Simulation summary

Q: What does r2SCAN on HSE06 geometries give for N on O's site next to a vacancy of O in HfZrO4 in Pc (polar orthorhombic phase, Hf and Zr in alternate (001) planes, charge 0, spin 1/2, on the O site with 1 Hf and 2 Zr at a mean 2.11 Å and the O site with 2 Hf and 2 Zr at a mean 2.19 Å, about C1 symmetry, nucleus: Zr with 6 O at 2.10 to 2.22 Å, with the most spin)?
A: The ⁹¹Zr nuclear quadrupole coupling constant (NQCC) is -53.9 MHz and the integrated spin magnetization in the atom's Voronoi volume is 0.310 electrons.

Q: What does DFT-HSE06 give for a vacant oxygen site in monoclinic zirconium oxide (charge +1, spin 1/2, on the O site with 3 Zr at a mean 2.09 Å, about C1 symmetry, nucleus: Zr with 6 O at 2.04 to 2.26 Å, 3.47 Å from the atom with the most spin) (remark: not checked against measurements)?
A: The ⁹¹Zr nuclear quadrupole coupling constant (NQCC) is -44.2 MHz and the quadrupolar asymmetry parameter ηQ is 0.77.